Simulation summary

C3MoTa2Zr (Cm); PBEsol+DMFT; largest lasting magnetic moment of any d shell in the paramagnetic regime: 0.014 Bohr magnetons; largest instantaneous d-electron local moment: 1.724 Bohr magnetons; quasiparticle mass enhancement: 1.020
Ni5InSe (P4/mmm); PBEsol+DMFT; largest lasting magnetic moment of any d shell in the paramagnetic regime: 0.085 Bohr magnetons; largest instantaneous d-electron local moment: 0.987 Bohr magnetons
In2Rh3Ti (Cmmm); TM; calculated bandgap: 0.00 eV
PtS9SeSn4 (P3m1), neutral Va_Sn (site 3 of 4), 45-atom cell, from the pure elements; PET-OMat-S+D3(BJ) (machine-learned potential); defect formation energy: 3.11 eV